Calculated properties

Bi2S3, 2D form, in-plane εxx = εyy = -1% by PBEsol+D3(BJ) => EA 4.29 eV
ordered Sn0.5Si0.5O2 [C2/m] by GGA-PBE (remark: doubtful: it includes the strain energy of another functional's geometry) => E_form -2.01 eV atom⁻¹
K2Ni3O4 [C2/c] by PBE+U => net spin moment 0.00 μB/atom
Hf2Se6Zr [P-3m1] by HSE => calculated VBM–CBM gap 0.76 eV